1. surface reaction HBr(a) → Br(a) + H(a) over Si-terminated NbSi2(10-12) precovered by Br at 6.5 per nm², slab area 1.53 × 10⁻¹⁴ cm² per cell: optB88-vdW//rev-vdW-DF2 (remark: not checked against measurements; the surface itself rearranges) energy of reaction with all species adsorbed separately -0.64 eV
2. reaction Al(Me-amd)Cl* → AlCl* + Me-amd* on Al-terminated NiAl(100), Me-amd: N,N'-dimethylacetamidinate: r²SCAN+rVV10//rev-vdW-DF2 (remark: this method puts whole depositions too far uphill) energy of reaction with all species adsorbed separately 0.01 eV
3. reaction N2H4* → 2 NH2* on Rh(211) precovered with 1.7 hfac per nm², 1.78 nm² cell, hfac: hexafluoroacetylacetonate: optB88-vdW//rev-vdW-DF2 (remark: not checked against measurements; the layer rearranges into a higher form than its reference, and a lower one may exist; the layer has a lower arrangement that the search missed; the search may have missed a lower arrangement of the layer) energy of reaction with all species adsorbed separately -1.66 eV
4. formation of cyclo[CH2CH2CH2CH2CH2CH2CH2CH]* and H* from cyclo[CH2CH2CH2CH2CH2CH2CH2CH2]* on the Ir(100) facet: rev-vdW-DF2 (remark: not checked against measurements) energy of reaction with all species adsorbed separately -0.33 eV
5. elementary step W(C2H5)Cl4* + H* → WCl4* + C2H6* on W(110): RPBE//rev-vdW-DF2 (remark: this method puts whole depositions too far uphill) energy of reaction with all species adsorbed separately 0.00 eV
6. cyclo[CH(CH3)CH2CH2CH2CH2]* + * → cyclo[C(CH3)CH2CH2CH2CH2]* + H* on Al-terminated ZrAl3(110) in the D0_23 structure: RPBE//rev-vdW-DF2 (remark: not checked against measurements) energy of reaction with all species adsorbed separately 0.56 eV
7. otherwise hydrogen-covered germanium (001)-(2×1) surface, reaction I* + H* → HI(g) (recombinative desorption) at neighbouring atoms of two dimers in one row (Ge-I and Ge-H), slab model with a 2.56 nm² lateral cell: RPBE//r²SCAN+rVV10 (remark: not checked against measurements) reaction energy to the separated products 1.89 eV
8. otherwise H-covered Si(110), reaction BH3(g) → BH2* + H* (dissociative adsorption) at two top atoms that face each other across a trough (bare Si and bare Si), 1.25 nm² cell: ωB97M-V//r²SCAN+rVV10 (remark: not checked against measurements) energy of reaction, from isolated reactants to product -2.33 eV
9. F/Si0.5Ge0.5(100)-(2×1) at a coverage of one F on each dimer atom, etch step (*Ge)(*GeF)(*Si)SiF + F2(g) → (*GeF)(*Si)SiF2 + *GeF (F2 breaking the Si-Ge back bond), initial coordination shell of Si: F at 1.59 Å, Si at 2.35 Å, two Ge at 2.39 and 2.47 Å, rupture of the 2.39 Å bond, supercell area 1.22 nm²: rev-vdW-DF2//r²SCAN+rVV10 (remark: not checked against measurements; one random arrangement of the alloy) ΔE_rxn from isolated reactants to product -6.20 eV
10. bond-breaking step that turns adsorbed Hf(NH2)Br3 into adsorbed Hf(NH2)Br2 plus bromine adatom on Hf/N-terminated HfN(100): RPBE//rev-vdW-DF2 (remark: this method puts whole depositions too far uphill) energy of reaction with all species adsorbed separately 0.46 eV
11. bromine loss from adsorbed SiBr2CH3 (SiBr2CH3* → SiBrCH3* + Br*) on the Si/Ti-terminated C54-TiSi2(131) slab with bulk axes a < b < c: RPBE//rev-vdW-DF2 (remark: not checked against measurements) energy of reaction with all species adsorbed separately -0.43 eV
12. the reaction Cu(hfac)* → Cu(CF3C(O)CC(CF3)O)* + H* on Al/Cu-terminated θ-CuAl2(101), hfac: hexafluoroacetylacetonate: RPBE//rev-vdW-DF2 (remark: this method puts whole depositions too far uphill) energy of reaction with all species adsorbed separately 0.46 eV
13. amorphous Si46N32C26H28 (SiCN:H, [H] = 21 at.%), reaction Si-C + HCl → Si-Cl + H-C of one molecule with one Si-C bond, for one typical 1.92 Å Si–C bond, with the attacked Si bonded to 1 H, 1 N and 2 C, and the leaving C to 4 Si at 97°, 111° and 119° to the bond: r²SCAN on r²SCAN+rVV10 geometries (remark: the same calculation in r2SCAN+rVV10 missed its lab check on reaction energies; the glass is a bond-switching model; this glass's gap and easiest reactions may be those of defects; the molecule splits at another bond first) net reaction energy E_rxn (reference: molecule in vacuum and empty glass matrix, negative values favorable) 0.53 eV
14. hexagonal La2O3(0001) hydroxylated to 10.0 OH/nm², reaction O-H* + O-La(iPrCp)2* → (O)2La(iPrCp)* + iPrCpH (later ligand exchange; following O-H* + La(iPrCp)3 → O-La(iPrCp)2* + iPrCpH; the grafted La is bonded to one O and two OH of the surface), slab model with a 1.20 nm² lateral cell: HSE06-D3(BJ)//r²SCAN+rVV10 (remark: not checked against measurements) reaction energy to the separated products 2.08 eV, reaction energy including product desorption, at the best site found 2.02 eV, reaction energy, final state = products on the surface before desorption 0.90 eV, E_des (product) 1.18 eV
15. a-SiO2 (1 OH per 6 Si, Si36O75H6 supercell), reaction Si-O + HBr → Si-Br + H-O of one molecule with one Si-O bond, average of 3 typical bonds: PBE0-D3(BJ) on r²SCAN+rVV10 geometries (remark: the same calculation in r2SCAN+rVV10 missed its lab check on reaction energies; the glass is a bond-switching model; at some sites the attacked bond doesn't fully break) net reaction energy E_rxn (reference: molecule in vacuum and empty glass matrix, negative values favorable) 1.18 eV
16. amorphous sp²-bonded BN, reaction B-N + H2S → B-SH + H-N of one molecule with one B-N bond, lowest found in a search over such bonds: r²SCAN on r²SCAN+rVV10 geometries (remark: the same calculation in r2SCAN+rVV10 missed its lab check on reaction energies; the glass is a bond-switching model) net reaction energy E_rxn (reference: molecule in vacuum and empty glass matrix, negative values favorable) -1.64 eV
17. porous organosilicate glass (SiCOH) with a CH3:Si ratio of 2:3 (Si27C18O45H54 model), reaction Si-CH3 + H2S → Si-SH + CH4 of one molecule with one Si-CH3 bond, one site picked for a low-lying TS, d(Si–C) = 1.84 Å, attacked Si bound to 3 O + 1 C, leaving C to 3 H + 1 Si, ∠Si–C–X = 111°, 111°, 111°: rev-vdW-DF2 on r²SCAN+rVV10 geometries (remark: the same calculation in r2SCAN+rVV10 missed its lab check on reaction energies; the glass is a bond-switching model) energy change on reaction (starting from the free gas and the empty glass, by-product lost to the gas phase, negative if energetically favoured) -0.66 eV
18. fluorinated m-HfO2(-111), F areal density 18.3 × 10¹⁴ cm⁻², ligand transfer F* + CH3COOH → CH3COO* + HF, which hands CH3COO to a top Hf atom (originally bonded to 5 F and 3 O), periodic surface cell, 1.31 nm² in area: RPBE//r²SCAN+rVV10 (remark: not checked against measurements; other bonds change too; the ligand ends on another atom; the starting site has a lower form; the surface is metastable, as it has a lower form) ΔE_r from isolated reactants to desorbed products 0.22 eV
19. bond scission in SiHF* yielding SiF* + H* on Si-terminated HfSi(210) (axes chosen so that b < c < a): RPBE//rev-vdW-DF2 (remark: not checked against measurements) energy of reaction with all species adsorbed separately 0.40 eV
20. amorphous GeO2, reaction Ge-O + HCl → Ge-Cl + H-O of one molecule with one Ge-O bond, lowest found in a search over such bonds: r²SCAN+rVV10 (remark: this method missed its lab check on reaction energies; a learned potential made the glass; the attacked bond doesn't fully break) net reaction energy E_rxn (reference: molecule in vacuum and empty glass matrix, negative values favorable) -1.00 eV
21. otherwise clean Ge(001)-2×1, reaction CH3* + H* → CH4(g) (recombinative desorption) at facing atoms of two dimer rows (Ge-CH3 and Sn-H), 2.56 nm² cell: rev-vdW-DF2//r²SCAN+rVV10 (remark: not checked against measurements) reaction energy to the separated products -0.14 eV, reaction energy, final state = products on the surface before desorption -0.19 eV, E_des (product) 0.05 eV
22. surface reaction CH3CH2OH* → CH2CH2OH* + H* over Ru(0001) at a Me-amd coverage of 3.1 per nm², 1.59 nm² cell, Me-amd: N,N'-dimethylacetamidinate: optB88-vdW//rev-vdW-DF2 (remark: not checked against measurements) energy of reaction with all species adsorbed separately 0.65 eV
23. SiCO glass without hydrogen (carbon content 9 at.%, represented by Si42C10O64), reaction Si-C + CH3OH → Si-OCH3 + H-C of one molecule with one Si-C bond, scissile bond 2.05 Å, one site picked for a low-lying TS, Si reaction center bound to 2 O and 2 C, departing C bound to 4 Si at 100°, 101° and 113° from the scissile bond: rev-vdW-DF2 on r²SCAN+rVV10 geometries (remark: the same calculation in r2SCAN+rVV10 missed its lab check on reaction energies; the glass is a bond-switching model) net reaction energy E_rxn (reference: molecule in vacuum and empty glass matrix, negative values favorable) -0.76 eV
24. elementary step SiHCl3* → SiHCl2* + Cl* on the Si-precovered (7.6 per nm²) Si-terminated IrSi(011) surface, axes b < a < c, slab area 1.57 × 10⁻¹⁴ cm² per cell: rev-vdW-DF2 (remark: not checked against measurements; the surface itself rearranges; a pose with a barely broken bond is lower; an adsorbed state may be short-lived) energy of reaction with all species adsorbed separately -0.98 eV
25. five-coordinate site of GaF3(01-12), ligand transfer F* + SiCl(CH3)3 → Cl* + SiF(CH3)3, which hands Cl to a top Ga atom (originally bonded to 5 F), periodic surface cell, 2.01 nm² in area: r²SCAN+rVV10 (remark: not checked against measurements; the ligand ends on another atom) reaction energy from the most strongly bound state found to the separated products 1.59 eV
26. Mo(NH)(PF3)2* → Mo(NH)(PF3)* + PF3* on the Mo/N-terminated β-Mo2N(001) surface: optB88-vdW//rev-vdW-DF2 (remark: this method puts whole depositions too far uphill) energy of reaction with all species adsorbed separately 0.04 eV
27. the reaction SiH3SiH2* → SiH3* + SiH2* on Si-terminated Mo3Si(110) precovered with 4.4 Cl per nm², 1.35 nm² cell: r²SCAN+rVV10//rev-vdW-DF2 (remark: not checked against measurements; the layer rearranges into a higher form than its reference, and a lower one may exist; an adsorbate has partly split; an adsorbed state may be short-lived) energy of reaction with all species adsorbed separately -0.64 eV
28. reaction Al(EtCp)I* → AlI* + (EtCp)* on Al-terminated Ni2Al3(10-11): optB88-vdW//rev-vdW-DF2 (remark: this method puts whole depositions too far uphill) energy of reaction with all species adsorbed separately -0.58 eV
29. the reaction ZrBr* + H* → Zr* + HBr* on Si-terminated ZrSi2(021) (axes c < a < b): r²SCAN+rVV10//rev-vdW-DF2 (remark: this method puts whole depositions too far uphill) energy of reaction with all species adsorbed separately 2.84 eV
30. CCO* dissociation into CO* and C* on the Al/Ru-terminated RuAl(110) surface: optB88-vdW//rev-vdW-DF2 (remark: not checked against measurements) energy of reaction with all species adsorbed separately -1.08 eV
31. reaction AlH(Me-amd)* → AlH* + Me-amd* on Al/Cu-terminated η2-CuAl(001) (axes b < c < a), Me-amd: N,N'-dimethylacetamidinate: optB88-vdW//rev-vdW-DF2 (remark: this method puts whole depositions too far uphill) energy of reaction with all species adsorbed separately 0.17 eV
32. the reaction CH2C(CH2)N* → CH2CN* + CH2* on Ni/Si-terminated NiSi(111) precovered with 2.6 Ni per nm², 1.16 nm² cell: rev-vdW-DF2 (remark: not checked against measurements) energy of reaction with all species adsorbed separately 0.24 eV